Calculated properties

crystal; symmetry; case; experimental value; method; remark; result
C3H5NTe2; P-1; -; -; r2SCAN+rVV10; -; calculated smallest direct gap 2.169 eV
Cd4SSeTe2; Cm; -; -; WC; -; calculated smallest direct gap 0.374 eV
Cd3MgS2Te2; Pmm2; ε_biax = +0.8% in the (100) plane; -; DD-RSH-CAM; -; calculated smallest direct gap 1.886 eV
C4ScZr; P6/mmm; -; -; DFT-LDA; -; volume 8.4 Å³/atom
GaLaPdSi; Cmcm; -; -; HSE06 hybrid DFT; without LO-TO splitting; highest zone-center phonon 311 cm-1
LiReO4 (lithium rhenate(VII)); I41cd; -; LiReO4 (phase not stated): density 4.61 g/cm³; r2SCAN meta-GGA; -; "density 4.852 g/cm³; mean distance to the nearest neighbour 1.759 Å; lattice constant a 13.67 Å; lattice constant c 7.536 Å; mean distance from the Li site to its 4 nearest neighbours 1.951 Å"
CdNbF6; Fm-3m; -; -; DFT-LDA; -; formation energy -2.81 eV/atom
PuRu2Si2; Fmmm; -; -; GGA-PBEsol; not the ground state; volume 16.2 Å³/atom
PtSe2Te2Zr; P-3m1; -; -; vdW-DF-cx; -; density of states within about 0.2 eV of the Fermi level 0.234 states/eV per atom
Al2B6Sc; P6/mmm; -; -; DFT-LDA; -; formation energy -0.37 eV/atom
AlInS2Te2Zn; C2; -; -; WC; -; volume 26.7 Å³/atom
OSbTe; I4/mmm; -; -; MS0; -; formation energy -0.56 eV/atom